DFT results

DFT (PBEsol) run on monoclinic GeHfO4 in P21/c, No. 14 finished: electron effective mass = 0.42 m_e
HSE06 hybrid DFT run on tetragonal Ag8Au(100) surface in I4/mmm, No. 139, film 4.3 angstroms in thickness (remark: doubtful: it includes the strain energy of another functional's geometry) finished: surface energy = 0.91 J/m2